Within DFT (r2SCAN), Ge2Li2NbRu2Ta (P-4m2) is found to have an energy above hull of 0.0 meV/atom, a cohesive energy of 5.21 eV/atom, a density of 9.38 g/cm³ and a formation energy with spin-orbit coupling of -0.469 eV/atom. Ga3Ge2O14SbSr3 (P321) was studied in DFT (r2SCAN), where its electrons per atom (filled shells, Ga 4s) equals 0.5, its band centre from the valence band top (filled shells, Ga 4s) equals -5.31 eV, its electrons per atom (filled shells, Ga 4p) equals 0.8, its band centre from the valence band top (filled shells, Ga 4p) equals -3.04 eV, its electrons per atom (filled shells, Ge 4s) equals 0.6 and its band centre from the valence band top (filled shells, Ge 4s) equals -6.48 eV. CuGaZn6 (P4/mmm) was studied in DFT (r2SCAN), where its width of hyperbolic range equals 0.00 eV and its mean interband ε2 from 800 to 2500 nm equals 62. CuNi2Se4 (Fd-3m) was studied in hybrid DFT (HSE06), where its calculated band gap equals 0.0 eV. Rb3Ho2ErO6 (C2/m) was studied in DFT (r2SCAN), where its electron density of states mass equals 1.3 m_e, its effective density of conduction states at 300 K equals 3.7e+19 per cm³, its distance to the next conduction band equals 0.93 eV, its hole mass equals 2.2 m_e, its hole density of states mass equals 6.6 m_e and its effective density of valence states at 300 K equals 4.3e+20 per cm³. BiO19Ta7 (P-6c2) was studied in DFT (r2SCAN), where its hole mass (in the ab plane) equals 2.6 m_e and its hole mass (along c) equals 6.1 m_e. Within DFT (r2SCAN), BaCo4La8 (I4/m) is found to have a states at the Fermi level of 0.75 per eV per atom. Al3Mo2V2 (R-3m) was studied in DFT (r2SCAN), where its calculated band gap equals 0.0 eV. Within DFT (r2SCAN), 6H-perovskite Ba3NdO9Ru2 (P6_3/mmc) is found to have a nearest neighbours (Ru–O) of 1.92 Å, a nearest neighbours (Nd–O) of 2.30 Å and a nearest neighbours (Ba–O) of 2.80 Å. FeNb2Se6 (C2/m) was studied in hybrid DFT (HSE06), where its calculated band gap equals 0.0 eV. AlAsBa2Bi (P2_1/m) was studied in r2SCAN+rVV10, where its quadrupole coupling size (Bi) equals 356 MHz, its highest NQR line (Bi) equals 58.1 MHz, its field gradient Vzz (As) equals -8.47 ×10²¹ V/m², its field gradient's asymmetry (As) equals 0.87, its quadrupole coupling size (As) equals 63.7 MHz and its highest NQR line (As) equals 35.7 MHz. Within DFT (r2SCAN), As2CHf4N (P-3m1) is found to have an electrons per atom (filled shells, Hf 5d) of 2.8, a band centre from the Fermi level (filled shells, Hf 5d) of -3.28 eV, an electrons per atom (filled shells, C 2p) of 3.4, a band centre from the Fermi level (filled shells, C 2p) of -3.41 eV, an electrons per atom (filled shells, As 4s) of 1.5 and a band centre from the Fermi level (filled shells, As 4s) of -11.40 eV. BaTl2 (P63/mmc) was studied in DFT (r2SCAN), where its interband ε2 (0.5 eV) equals 28, its interband ε2 (0.75 eV) equals 26, its interband ε2 (1 eV) equals 30, its interband ε2 (1.25 eV) equals 41, its interband ε2 (1.5 eV) equals 44 and its interband ε2 (2 eV) equals 22. CuRhY2 (P2_1/m) was studied in DFT (r2SCAN), where its calculated band gap equals 0.0 eV. Within DFT (r2SCAN), Ba2O6SrTe (R-3) is found to have a mean Bader basin volume (Ba) of 24.0 Å³, a mean Bader basin volume (Sr) of 15.2 Å³, a mean Bader basin volume (Te) of 8.3 Å³ and a mean Bader basin volume (O) of 14.6 Å³. Cs2CoCrS4 (Fddd) was studied in r2SCAN+rVV10, where its field gradient Vzz (S) equals -4.32 ×10²¹ V/m², its field gradient's asymmetry (S) equals 0.26, its quadrupole coupling size (S) equals 7.25 MHz and its highest NQR line (S) equals 3.67 MHz.